When a (100) film of AuAl (about 13 Å thick) is calculated with r²SCAN, the N(E) within ~0.2 eV of EF is 0.251 states/eV per atom.
When the rocksalt TiN (001) surface (Fm3̄m, #225) (4.2 Å thick) is calculated with GGA-PBEsol, the N(E) within ~0.2 eV of EF is 0.542 states/eV per atom.
When a (0001) slab of Ni (ca. 10 Å thick, outermost nickel exchanged for copper) is calculated with GGA-PBEsol, the N(E) within ~0.2 eV of EF is 1.302 states/eV per atom, the near-EF spin polarization is -70.56 % and the largest single-site spin moment (m_max) is 0.652 μB.
When the (11-20) surface of TiNbN2 (P-6m2) (4.4 Å film) is calculated with r²SCAN, the N(E) within ~0.2 eV of EF is 0.531 states/eV per atom.
We ran GGA-PBEsol on the (001) surface of PdNiSi2 (P21) (4.6 Å film) and found that its N(E) within ~0.2 eV of EF is 0.384 states/eV per atom.
We ran GGA-PBEsol on tetrataenite (FeNi) and found that its N(E) within ~0.2 eV of EF is 0.620 states/eV per atom, its Fermi velocity averaged over the Fermi surface is 4.524 10⁵ m/s, its near-EF spin polarization is -31.91 % and its largest single-site spin moment (m_max) is 2.570 μB. As measured, Fe0.5Ni0.5 (alloy, Fm-3m) has an ordered moment of 2.54 μB (single crystal, for Fe, 300 K, disordered, neutron scattering).
We ran r2SCAN+D3(BJ) on the SnSi₄CGe₄ (100) surface (Imm2, #44) (5.7 Å thick) and found that its N(E) within ~0.2 eV of EF is 0.301 states/eV per atom.
When the Al₃Li (100) surface (I4/mmm, #139) (12.1 Å thick) is calculated with r²SCAN, the N(E) within ~0.2 eV of EF is 0.339 states/eV per atom.
When a (100) film of IrO2 (about 11 Å thick, with S for the outermost O) is calculated with r2SCAN+SOC, the N(E) within ~0.2 eV of EF is 0.574 states/eV per atom.
We ran WC on the C54 TiSi₂ (001) surface (10.7 Å thick) and found that its N(E) within ~0.2 eV of EF is 0.606 states/eV per atom.
We ran GGA-PBE on InGa₂Sb₂Bi (P3m1, #156) (remark: doubtful) and found that its N(E) within ~0.2 eV of EF is 0.033 states/eV per atom.
We ran AM05 on the B1 ZrN (110) surface (6.4 Å thick) and found that its N(E) within ~0.2 eV of EF is 0.436 states/eV per atom.